Calculated properties

HfGa₂MgO₆ (R3, no. 146) was studied in r2SCAN, where its E_form equals -2.71 eV per atom.
ordered Ag₃AuTe₁.₅Se₀.₅ (R3, no. 146) was studied in PET-OMat-S (machine-learned potential), where its E_form equals -0.08 eV per atom.
Within r2SCAN, Al₄Sc₃Ge₂ (P-62m, no. 189) is found to have an E_form of -0.58 eV per atom.
Within RPA@r2SCAN, AlAuSiSe₄ (I-4, no. 82) is found to have an E_form of -0.57 eV per atom.
Within r2SCAN+D3(BJ), In₂S₂Se (R-3m, no. 166) is found to have an E_form of -0.76 eV per atom.
Within PET-MAD-S 1.6 (machine-learned potential), Zn₄BeTe₅ (I-4m2, no. 119) is found to have an E_form of -0.56 eV per atom.
Within SG4, Sc4Si3 (I-43d) is found to have an E_form of -0.80 eV per atom.
GeSiC (Imm2, no. 44) was studied in HSE06, where its E_form equals 0.43 eV per atom.
Within RPA@r2SCAN, WC-type NbN (P-6m2, no. 187) (remark: doubtful: it includes the strain energy of another functional's geometry) is found to have an E_form of -1.23 eV per atom. Experimentally, NbN (phase not stated) has a formation enthalpy of -56.2 kcal/mol (298 K).
SnZnCdSe₄ (I-4, no. 82) was studied in SCAN+rVV10, where its E_form equals -0.55 eV per atom.
Within HSE06, Pd₂In₄MgSr (Immm, no. 71) is found to have an E_form of -0.63 eV per atom.
Within r2SCAN+D3(BJ)-ATM, Cd3HgSe3Te (Cm) is found to have an E_form of -0.57 eV per atom.
Within rev-vdW-DF2, TiMoGe2Si2 (Amm2) is found to have an E_form of -0.23 eV per atom.
Within rVV10, ordered W₀.₂₅Mo₀.₇₅S₂ (P-6m2, no. 187) is found to have an E_form of -0.95 eV per atom.
Within HSE06, Ga2AlPSb2 (P3m1) (remark: doubtful: it includes the strain energy of another functional's geometry) is found to have an E_form of -0.32 eV per atom.
Within MACE-MPA-0 (machine-learned potential), Zn6InSn (P-6m2) is found to have an E_form of 0.11 eV per atom.
In5SnBi2SbTe (P1) was studied in LDA (remark: doubtful: it includes the strain energy of another functional's geometry), where its E_form equals -0.05 eV per atom.
Within r2SCAN, Al₂GaSb₃ (C222₁, no. 20) is found to have an E_form of -0.25 eV per atom.
Sc3InO4Cl2Br2 (Fmm2) was studied in LDA, where its E_form equals -2.80 eV per atom.
Within PBEsol+D3(BJ)-ATM+SOC, InTlFr₂I₆ (Fm-3m, no. 225) is found to have an E_form of -1.23 eV per atom.
TaY₃Se₇ (Cmcm, no. 63) was studied in r2SCAN+D3(BJ) (remark: doubtful: it includes the strain energy of another functional's geometry), where its E_form equals -1.63 eV per atom.
CuPdZnGa (F-43m) was studied in PBEsol, where its E_form equals -0.35 eV per atom.
Within PBEsol, SnSi4O9 (C2) is found to have an E_form of -2.56 eV per atom.
CuCdMg₂S₄ (R3m, no. 160) was studied in PBEsol, where its E_form equals -0.85 eV per atom.
Within HSE06, CuAuK₂Te₂ (P-6m2, no. 187) (remark: doubtful: it includes the strain energy of another functional's geometry) is found to have an E_form of -0.74 eV per atom.
TaLaN₂Te (P4mm, no. 99) was studied in r2SCAN, where its E_form equals -1.43 eV per atom.
ordered Sn₀.₅Si₂.₅P₄ (Pm, no. 6) was studied in PBEsol (remark: doubtful: the cells may differ in a second way, such as a distortion that only some of them made, so their differences needn't come from the stated change), where its E_form equals -0.04 eV per atom.
Ga3In2Bi5 (I-4m2) was studied in PET-OMAD-S (machine-learned potential), where its E_form equals 0.06 eV per atom.
AgGeTaO₅ (C2/c, no. 15) was studied in MACE-MPA-0 (machine-learned potential), where its E_form equals -2.04 eV per atom.
Al₃Sc₂LaN₆ (P3m1, no. 156) was studied in LDA, where its E_form equals -1.58 eV per atom.
Pt₂TaAl (Pmm2, no. 25) was studied in LDA (remark: doubtful: it includes the strain energy of another functional's geometry), where its E_form equals -0.72 eV per atom.
Pd₃Zr₃Ti₂HfMg₃ (Cmm2, no. 35) was studied in PBEsol (remark: doubtful: it relaxed to a cell whose proportions differ from the given one's by over 8%), where its E_form equals -0.37 eV per atom.